Simulation summary

cubic antiperovskite Ca3GeO (Pm-3m), As_Ge, 1 in 8; PBEsol+D3(BJ); calculated occupied-unoccupied gap: 0.000 eV